Simulation summary

r2SCAN meta-GGA predicts that a (1 1 0)-oriented ScAsS surface [P4/nmm] has a γ_surf of 0.63 J/m².